Within LAK on r²SCAN geometries, a Zn atom (bonded to 4 O; 3.53 Å from the defect) at an O vacancy holding two H (charge +2; as one H on metal and a hydroxyl; the missing O was bonded to 1 In, 1 Ga and 1 Zn; nearest metals Ga at 1.8 Å, In at 2.1 Å, Zn at 2.6 Å, Ga at 3.1 Å and Zn at 3.8 Å) in amorphous InGaZnO$_4$ with a low mass density of 4.75 g cm⁻³ (remark: such values missed their lab check; a learned potential made the glass) is found to have a ⁶⁷Zn quadrupole coupling constant (C_Q) of 28.2 MHz.